{"formula": "HfZrSnSe6", "sg": "P312", "xc": "PBE+D3(BJ)", "B_0 [GPa]": 32}
{"formula": "SnPbSi4C5Ge", "sg": "Cm", "xc": "PET-OMat-S (machine-learned potential)", "B_0 [GPa]": 137}
{"formula": "NiAgCu2", "sg": "P2_1/m", "xc": "EAM (force field)", "B_0 [GPa]": 117}
{"formula": "Ga5AlP5As", "sg": "Pm", "xc": "PET-MAD-S 1.6+D3(BJ) (machine-learned potential)", "B_0 [GPa]": 79}
{"formula": "YFeNi3Pt", "sg": "P-6m2", "xc": "SevenNet-0 (machine-learned potential)", "B_0 [GPa]": 152}
{"formula": "Al2AsSb", "sg": "R3m", "xc": "MACE-MPA-0 (machine-learned potential)", "B_0 [GPa]": 61}
{"formula": "Ge7Si5", "sg": "R3", "xc": "MACE-MPA-0 (machine-learned potential)", "B_0 [GPa]": 80}
{"formula": "LaCo4Ni", "sg": "Cmmm", "xc": "MACE-MPA-0 (machine-learned potential)", "B_0 [GPa]": 126}